Calculated properties

Mg5S3Se2 in Immm by PET-MAD-S 1.6 (machine-learned potential) -> G_VRH 50.79 GPa, Young's modulus (Voigt–Reuss–Hill average) 123.7 GPa, VRH Poisson's ratio 0.218, longitudinal wave speed cL in a polycrystal 6.513 km s⁻¹, polycrystalline shear wave velocity 3.912 km s⁻¹, Debye temperature derived from elastic moduli 484.5 K